According to r2SCAN+rVV10//rev-vdW-DF2, SiCl3 adsorbed on Si-terminated tetragonal MoSi2(112) precovered with 7.3 N per nm² (1.24 nm² cell) (remark: the same calculation in rev-vdW-DF2 missed its lab check on clean surfaces; the surface itself rearranges; the layer rearranges into a lower form than its reference; an adsorbed state may be short-lived; may include a further rebuilding of the surface) has a change in adsorption energy from the clean surface (positive if weaker) of 0.54 eV.
According to r2SCAN+rVV10, a C atom (in C9H27N3Sn; bonded to 3 H and C; one of 2 alike) of reacted Sn(iPr)(NMe2)3 (turned into C9H27N3Sn (with H2 from the slab, on O)) on low-cristobalite SiO2 (101) facet terminated by single silanols at 4.9/nm² (areal coverage of 0.61 per square nanometer) (remark: other products may be lower) has a bond length C-H of 1.09 Å, a bond length C-C of 1.53 Å and a height above the adsorbate-free surface's top heavy atom of 1.4 Å.
At the HSE06 level, the Mo_i defect in tetragonal BaTiO3 (remark: the perfect host is probably unstable at 0 K) shows a distance from the Mo atom to its nearest neighbour, O (charge +6) of 1.75 Å, a distance from the Mo atom to its nearest neighbour, O (charge +5) of 1.82 Å, a distance from the Mo atom to its nearest neighbour, O (charge +4) of 1.89 Å, a distance from the Mo atom to its nearest neighbour, O (charge +3) of 1.96 Å, a distance from the Mo atom to its nearest neighbour, O (charge +2) of 2.03 Å and a distance from the Mo atom to its nearest neighbour, O (charge +1) of 2.07 Å.
According to HSE06, an O vacancy near the interface of amorphous Al2O3 on amorphous In3GaZn2O8 (4.2 Å into the amorphous Al2O3 from interface 2, at a site bonded to 3 Al) (remark: one site in one model; one charge is only metastable; this method missed its lab check) has a transition level above valence band of amorphous In3GaZn2O8 (+1/0) of 3.26 eV, a transition level below conduction band of amorphous In3GaZn2O8 (+1/0) of -1.00 eV, a transition level above valence band of amorphous Al2O3 (+1/0) of 3.56 eV and a transition level below conduction band of amorphous Al2O3 (+1/0) of 1.88 eV.
According to r2SCAN+rVV10, Ce-substituted Pca2₁ Hf0.5Zr0.5O2, 6.25% of cation sites ((111)-oriented film at +3% biaxial strain, single Hf15Zr15Ce2O64 special quasirandom structure) has a volume per cation site of 35.19 Å³, a mean polar displacement of the anions from their fluorite sites of 0.240 Å and a mean in-plane stress (positive if tensile) of 8.8 GPa.
According to LAK, Y substituting for Hf in a stack of monoclinic HfO2(010) sandwiched between Mo(110) electrodes with 5.6 extra O atoms/nm² (distance to the outermost electrode plane 3.0 Å, interface 1, in HfO2 (monoclinic), coordination 7 O, sheet density 9.4×10¹³ cm⁻²) (remark: one site in one model; includes another atom's leaving its site; another form of the defect shifts it differently; only its sign was checked against measurements) has a shift of the electron barrier (positive if the effective work function rises) of 0.04 eV.
According to transition-state theory on HSE06-D3(BJ)//r2SCAN+rVV10, pyridine adsorbed on a-Ta2O5 (4.7 OH/nm²) (10 Pa gas pressure, 1.27 nm² cell) (remark: not checked against measurements; one patch of a glass that a learned potential made; the slab has a lower form) has a log10 of the equilibrium fractional coverage by the intact molecule, ignoring reactions (250 °C) of 0.0.
According to HSE06-D3(BJ)//r2SCAN+rVV10, the reaction Y(Me2amd)* + 2 F* → Y vacancy + YF2(Me2amd)(g) (Me2amd = N,N'-dimethylacetamidinate) at a top Y atom (originally bonded to 8 F) on YF3(010) (1.66 nm² cell) (remark: not checked against measurements) has a desorption energy of the etch product of 5.34 eV.